Simulation summary

Crystal  Space group  Theory  Electron effective mass along the b axis [m_e]  m_e* (9° from [100]) [m_e]  Electron mass 9° off the ab-plane normal [m_e]
ZnIn2Cl2F2  C2/m  r2SCAN+rVV10  0.26  1.1  5.0